TlIBr₄ in C2/c
functional: r2SCAN+rVV10
hole effective mass m_h* at 6° from [100]: 1.3 m_e
m_h* (6° from c*): 3.8 m_e
b-axis hole effective mass: 10 m_e

Hf2In in I4/mmm
functional: DFT (r2SCAN)
compression modulus: 115 GPa